Simulation summary

a-InGaZnO₄ (low density, 4.75 g/cc), Zn atom (bonded to 4 O; 3.72 Å from the defect) at an O vacancy (charge 0; the missing O was bonded to 1 In, 1 Ga and 1 Zn; nearest metals In at 1.7 Å, Ga at 1.7 Å, Zn at 2.4 Å, Ga at 3.0 Å and Zn at 3.7 Å) by HSE06 on r2SCAN geometries (remark: such values missed their lab check; a learned potential made the glass) -> zinc-67 quadrupolar coupling C_Q 29.7 MHz